DFT results

1. wurtzite AlN (P63mc), C on N's site next to Hf on Al's site, charge -1, spin 1/2, about Cs symmetry, nucleus: Al with 4 N at 1.90 to 1.94 Å, 2.95 Å from the atom with the most spin, mean of 2 alike: DD-PBE0 on HSE06 geometries (remark: the isotropic part lacks core polarization) isotropic ²⁷Al hyperfine coupling a 18.7 MHz, axial ²⁷Al hyperfine coupling b (A∥ = a + 2b) 10.3 MHz
2. GaMe3 adsorbed on bare monoclinic ZrO2(001), coverage 0.93 per nm², intact: ωB97M-V//r²SCAN+rVV10 (remark: not checked against measurements; the surface is metastable, as it has a lower form) adsorption energy (negative if bound) -1.61 eV
3. ordered Ga0.25Al0.75P (P-43m), In_{Al}, an ordered alloy, with the pure elements as reservoirs: r²SCAN with HSE06 band edges (remark: not checked against measurements) formation energy with Fermi level in mid gap 0.88 eV, most stable charge with Fermi level in mid gap 0.00 e
4. α-Al2O3, (Y_{Al}–Cl_{O}) defect complex, in its lowest form at each charge: DD-r²SCAN (remark: not checked against measurements) transition level above valence band (+2/+1) 1.26 eV, pressure coefficient of the transition level's height above the valence band (+2/+1) -12 meV/GPa, pressure coefficient of the transition level's depth below the conduction band (+2/+1) 62 meV/GPa
5. intermediate of the gas-phase addition Ta((CH3)3CN)(N(CH3)2)3 + SiH2Cl2 → Ta(SiH2ClNC(CH3)3)(N(CH3)2)3Cl, singlet, with both the old and the new bonds: PBE0-D3(BJ)//ωB97X-D3(BJ) (remark: not checked against measurements) enthalpy at 298 K relative to the separated reactants -13.7 kJ/mol
6. boundary diffusion of Pt in hcp Ru along the (10-12)[1-210] symmetric tilt boundary: RPBE (remark: the same calculation in r2SCAN missed its lab check) energy of the substitutional Pt above the most stable state of Pt there 0.00 eV, energy of the pair of substitutional Pt and a vacancy on Ru sites above the most stable state of Pt there 1.19 eV
7. reaction Ni(CH2CHCH2)2* → Ni(CH2CHCH2)* + CH2CHCH2* on Ni-terminated δ-Ni2Si(100) (axes b < a < c) precovered with 2.9 CH2CHCH2 per nm², 1.05 nm² cell: RPBE//rev-vdW-DF2 (remark: the saddle has no imaginary mode on a rigid slab) energy of the transition state relative to the gas-phase reactant 2.32 eV, energy of the transition state less that on the clean surface, both relative to the gas 3.37 eV
8. OH-covered monoclinic HfO2(-111) (2.3 terminal OH nm⁻², 2.3 bridging OH nm⁻²), band of the Hf-O stretch of OH bonded to Hf and In (mixed with the symmetric In-C stretch of CH3 bonded to In; In-O stretch of OH bonded to Hf and In; one mode per cell) at the reacting site after the step O-H* + InMe3 → O-InMe2* + CH4, 1.3 nm² cell: rev-vdW-DF2 (remark: the product may have lower forms) mean length of the stretching bonds 2.125 Å
9. Ta2N (P-31m), interstitial Ar, another low site, Ar next to 6 Ta and 8 N, 2.16 Å from the nearest ideal Ta site: r²SCAN+rVV10 on rescaled r²SCAN geometries (remark: not checked against measurements; the lowest interstitial has a host atom off its site, which may take a high barrier to reach) relative energy (above r2SCAN's most stable site, which has Ar next to 6 Ta and 6 N, host Ta displaced off the lattice sites; without zero-point energy) 0.20 eV
10. the reaction Cu(hfac)(cod)* → Cu(hfac)* + cod* on Al-terminated θ-CuAl2(001) precovered with 21.9 Cu per nm², 1.83 nm² cell, cod: 1,5-cyclooctadiene, hfac: hexafluoroacetylacetonate: optB88-vdW//rev-vdW-DF2 (remark: the same calculation in rev-vdW-DF2 missed its lab check on clean surfaces' barriers; the barrier may be far too high, as the path may not begin at the reactant's lowest pose; counts from the reactant's rearranged layer; the top may be too high, as its layer is in a higher form than the reactant's; the layer is metastable; only an estimate, as no saddle converged) energy of the transition state relative to the gas-phase reactant -1.88 eV
11. α-cristobalite SiO2(101) with 4.9 single silanols per nm², reaction O-InMe2* + MeOH → O-InMe(OMe)* + CH4 (co-reactant's ligand exchange; following O-H* + InMe3 → O-InMe2* + CH4; the grafted In is bonded to one O and one OH of the surface), 1.63 nm² cell: HSE06-D3(BJ)//r²SCAN+rVV10 with a ωB97M-V cluster correction (remark: not checked against measurements) adsorption energy before reaction (negative if bound) -0.85 eV, reaction energy (from the separated reactants to the separated products) -0.90 eV, reaction energy (from the separated reactants to the adsorbed products, before desorption) -1.02 eV, desorption energy of the gaseous product 0.12 eV
12. bilayer of H-WSeTe (Se-W-Te from the bottom) on H-WSeTe (Te-W-Se from the bottom) in AbA CbC stacking, sites lettered from the bottom, anions in capitals: r²SCAN+rVV10 (remark: not checked against measurements) valence band maximum relative to the vacuum above (at Γ) -4.308 eV, share of the valence band maximum on layer 1 from the bottom 50 %, share of the valence band maximum on layer 2 from the bottom 50 %, conduction band minimum relative to the vacuum above (at K) -3.305 eV, share of the conduction band minimum on layer 1 from the bottom 50 %, share of the conduction band minimum on layer 2 from the bottom 50 %